Calculated properties

G0W0@ωB97X-D3(BJ)//ωB97X-D3(BJ) gives gaseous Sc(OAc)3 (name: tris(acetato)scandium) (remark: not checked against measurements) a binding energy of occupied level 13 (counted from the highest, with levels of like energy grouped) of 30.4 eV, a binding energy of occupied level 14 (counted from the highest, with levels of like energy grouped) of 33.3 eV and a binding energy of occupied level 15 (counted from the highest, with levels of like energy grouped) of 39.6 eV.